Simulation summary

NbTi$_2$MoS$_8$ (space group P$\bar{6}$m2, no. 187) by LDA (remark: doubtful: it includes the strain energy of another functional's geometry) → enthalpy of formation -1.23 eV atom⁻¹
InAlS$_3$ (space group C2/m, no. 12) by MACE-MPA-0 (machine-learned potential) → enthalpy of formation -0.74 eV atom⁻¹
Pd$_2$IrPtGe$_4$ (space group Pm, no. 6) by PBEsol → enthalpy of formation -0.49 eV atom⁻¹
germanium carbide (GeC) (space group Imm2, no. 44) by vdW-DF-cx (remark: doubtful: it includes the strain energy of another functional's geometry) → enthalpy of formation 0.81 eV atom⁻¹